Calculated properties

amorphous-phase InGaZnO₄, In atom (bonded to 6 O; to 5 O without the defect; 3.78 Å from the defect) at interstitial H (charge -1; as a hydroxyl; nearest metals In at 2.6 Å, Zn at 2.6 Å, Ga at 2.7 Å, Ga at 2.8 Å and In at 3.0 Å) / DFT-r2SCAN (remark: such values missed their lab check, which had only other elements; a learned potential made the glass; metals trap two of the electrons, and in HSE06 such forms are almost never as stable as charge +1; includes a lasting rearrangement of the glass) / nuclear quadrupole interaction constant C_Q(¹¹⁵In): 288 MHz / EFG asymmetry parameter η: 0.26